Calculated properties

With DFT (PBE), we obtain for As substituting for N in TaRuN in P4/nmm (1 in 8) an a-axis lattice constant of 2.967 Å, a c lattice constant of 9.917 Å, a mean dopant-site bond length (CN = 6) of 2.792 Å and a volumetric strain based on volume per atom of 19.67 %.